Simulation summary

DFT (r2SCAN) run on Fe2BiLaO6 [R32] finished: largest spin moment on one atom = 4.061 μB, density of states within about 0.4 eV of the Fermi level = 0.182 states/eV per atom, spin polarisation near the Fermi level = -33.78 %
DFT-PBEsol run on SrSbBiO6 [P312] finished: lowest optical phonon at the zone centre (negative if imaginary) = 106.5 cm⁻¹, mean electronic relative permittivity = 4.007, long-wavelength refractive index (mean over directions) = 2.002, birefringence (extraordinary less ordinary index) = -0.286
AM05 run on CrBa2O4 [I4/mmm], at the lattice parameters of Ba2MoO4 finished: net magnetic moment = 0.29 μB per atom
hybrid DFT (HSE06) run on InCu2BS4 [I-4] finished: theoretical smallest direct gap = 2.499 eV